amorphous In-Ga-Zn-O (In:Ga:Zn = 1:3:2), Ga atom (bonded to 5 O; to 4 O without the defect; 3.46 Å from the defect) at an O vacancy (charge +2; the missing O was bonded to 1 In and 2 Ga; nearest metals Ga at 2.2 Å, In at 2.6 Å, Ga at 3.0 Å, Zn at 3.4 Å and In at 3.5 Å); DFT-r2SCAN (remark: such values missed their lab check; a learned potential made the glass; includes a lasting rearrangement of the glass); ⁷¹Ga QCC (C_Q) 12.4 MHz; EFG asymmetry parameter η 0.29